Q: What does EV93 give for HgZn3Te4 (P-43m) (remark: doubtful)?
A: The average ε$_∞$ is 9.030 and the zero-frequency electronic refractive index (directional average) is 3.005.

Q: What does DFT-PBEsol give for Zn₃AsBr₂Cl (Pm, no. 6) (remark: doubtful)?
A: The average ε$_∞$ is 5.110 and the zero-frequency electronic refractive index (directional average) is 2.260.